r2SCAN+rVV10 gives a wurtzite-type ZnO(0001) capacitor with N-terminated HfN(111) electrodes at zero bias (8 cation planes thick, rock-salt HfN strained to fit the film, abrupt single-domain model, at the interface that the polarization points away from) (remark: not checked against measurements; an electrode reconstructed) an areal density of contacts from the film's O to the electrode's Hf of 11.1 per nm², a shortest length of contacts from the film's O to the electrode's Hf of 2.12 Å, a mean length of contacts from the film's O to the electrode's Hf of 2.12 Å, an areal density of contacts from the film's Zn to the electrode's Hf of 33.3 per nm², a shortest length of contacts from the film's Zn to the electrode's Hf of 3.41 Å and a mean length of contacts from the film's Zn to the electrode's Hf of 3.42 Å.